Simulation summary

Crystal & Symmetry & expt. & Method & Remark & Magnetic moment [μB per atom] \\
\hline
Zr₇MoO₁₆ & P1, No. 1 & - & r²SCAN & the magnetic order is undecided & 0.1 \\
Zn₈CrTa₁₅N₃₂ & P1, No. 1 & - & r²SCAN & the magnetic order is undecided & 0.0 \\
cubic perovskite SrNiO₃ & - & - & r²SCAN & - & 0.2 \\
MoGa₂ & Fddd, No. 70 & - & r²SCAN & - & 0.0 \\
AgAlSnS₄ & I4̄, No. 82 & - & r²SCAN & - & 0.0 \\
Th3P4-type U₃As₄ & - & saturation moment per atom 0.784 μB (Th3P4 type) & r2SCAN+rVV10 & - & 0.9 \\
NbP₂ & C2/m, No. 12 & - & r²SCAN & - & 0.0 \\
Ti₂W & P3̄m1, No. 164 & - & r²SCAN & - & 0.0 \\